{"compound": "K2Hf3Se3S3", "space_group": "Cm", "method": "r2SCAN+rVV10", "crystallographic density Dx [g/cm^3]": 5.75, "energy above the convex hull of competing phases [meV/atom]": 6, "cohesive energy [eV atom⁻¹]": 5.24, "electronic density of states at the Fermi level N(EF) [per eV per atom]": 0.33}
{"compound": "Rb₂SbCl₅", "space_group": "I4mm", "method": "r2SCAN+rVV10", "maximum thickness-mode coupling k_t² for longitudinal bulk acoustic waves [%]": 0.3, "largest d33 over all crystal orientations [pC/N]": 2.8, "maximum longitudinal piezoelectric constant e33 [C/m²]": 0.07, "maximum effective transverse piezoelectric coefficient e31,f [C/m²]": 0.05, "maximum longitudinal piezoelectric voltage coefficient [mV m/N]": 45.8, "highest thin-film figure of merit for energy harvesting (e31,f²/ε) [GPa]": 0.0}